Calculated properties

[DFT-HSE06] Rh3BSn (#140): density of states N(E) averaged over approximately E_F ± 0.2 eV = 0.246 states/eV per atom
[DFT-PBEsol] Sc4InC2S (#187), neutral S-on-In antisite, 32 atoms per supercell: density of states N(E) averaged over approximately E_F ± 0.4 eV = 0.312 states/eV per atom
[PET-OMat-S (machine-learned potential)] RhIn5 (Pmma), Pb substituting for In (site 2 of 4), 1 in 20: ΔE_sub = 0.14 eV
[DFT-r2SCAN] ordered YNi2Ge1.5Si0.5 (#115): density of states N(E) averaged over approximately E_F ± 0.4 eV = 0.517 states/eV per atom